Calculated properties

HISS predicts that an O vacancy holding one H in amorphous In-Ga-Zn oxide (In:Ga:Zn = 3:1:2) (remark: a learned potential made the glass; not checked against measurements; leaves out levels buried in the valence band; some of its traps are shallow in r2SCAN, and may ionise in a larger cell) has a σ(occupied KS defect level) over sites, q = -1 of 0.48 eV.
HSE06 predicts that an O vacancy in amorphous InGaZnO4 (cooled at 3 K/ps) (remark: a learned potential made the glass; probably too shallow; leaves out levels buried in the valence band; some of its traps are shallow in r2SCAN, and may ionise in a larger cell) has a σ(occupied KS defect level) over sites, q = 0 of 0.38 eV.